Simulation summary

When ordered Al0.75Ga0.25Sb0.75As0.25 (R3m) is calculated with DFT (PBEsol), the calculated E_gap is 0.28 eV.

We ran PET-OMat-S (machine-learned potential) on a neutral Co vacancy (V(Co)) in CoAl3 (P-3m1) (36-atom simulation cell, Al-rich chemical potentials) and found that its E_f is 0.47 eV.

When Mg substituting for Mn in Hf2Mn3Fe (R-3m) (1 in 12) is calculated with DFT (PBEsol), the DOS within ~0.4 eV of EF is 1.062 states/eV per atom, the spin polarization ratio near the Fermi energy is 15.21 %, the total spin moment ms of the cell is 10.93 Bohr magnetons and the maximum local spin moment is 1.484 Bohr magnetons.

We ran DFT (PBEsol) on a Hg substitutional on B (Hg(B)) (site 4 of 4) in B3Si (C2/m) (substituted fraction x = 1/48) and found that its energy of substitution is 5.61 eV.